DFT results

Formula	Symmetry	Case	Functional	Remark	Result
(001)-oriented Ti₆CN₂ surface	P4₂/mnm	4.6 Å film	DFT-PBEsol	-	WF 3.35 eV
Fr₂TlTaO₄	Imm2	neutral Va_Ta, 32-atom cell, from the pure elements	r²SCAN+D3(BJ)-ATM	-	E_f 16.40 eV
Fr5Br4I	Immm	(100) surface, 10.5 Å film	DFT-HSE06	-	computed VBM–CBM gap 4.15 eV
Sc4C3	I-43d	Bi substituting for Sc, 1 in 16	WC	doubtful: it includes the strain energy of another functional's geometry	substitutional energy 4.24 eV